PBEsol predicts that a Sn atom occupying a Ge lattice site (Sn$_{\mathrm{Ge}}$) (site 1 of 2) in ordered Ge$_{0.375}$Si$_{0.625}$ [I$\bar{4}$2m] (1-in-24 replacement) has a substitution energy E$_{sub}$ of 0.4 eV.